According to DFT (r2SCAN), Cr1 Ru9 V2 (P4/mmm) has a calculated band gap of 0.00 eV.
At the DD-RSH-CAM level, Ba2CdAs2 (Ibam) shows a calculated band gap of 1.28 eV.
According to hybrid DFT (HSE06), N2 O5 Zr4 (I4cm) (under biaxial strain of +2% in the (110) plane) has a calculated band gap of 3.57 eV.
According to HSEsol, S4 Se4 Ti1 Zr3 (P3m1) (under uniaxial strain of +1% in the [1-100] direction, other dimensions fixed) has a calculated band gap of 0.87 eV.
According to DFT (LDA), TiCo2Al (Fm-3m) (on the lattice of TiPt2Al) has a calculated band gap of 0.00 eV.
According to DD-RSH-CAM, KAgC2N2 (R-3m) (-3% uniaxial strain along [1-100]) has a calculated band gap of 7.04 eV.
At the PBE0 level, Al1 In1 Mg1 O6 Pb1 (R3) shows a calculated band gap of 3.65 eV.
At the hybrid DFT (HSE06) level, Al8 As5 P1 Sb2 (R3m) shows a calculated band gap of 1.14 eV.
At the hybrid DFT (HSE06) level, As1 O6 Sb1 Sr1 (P312) (applied [1-100]–[0001] shear of +4.5%) shows a calculated band gap of 5.01 eV.
At the PBEsol+SOC level, MnNi7 (Fm-3m) (at 4 GPa) shows a calculated band gap of 0.00 eV.
According to DFT (LDA), Cu1 F2 Li1 Pb2 S2 (P-4m2) (under biaxial strain of -1.2% in the (001) plane) has a calculated band gap of 1.06 eV.
At the DFT (LDA) level, Sn2SSe3 (P3m1) (on the lattice of Mo2SSe3) shows a calculated band gap of 0.00 eV.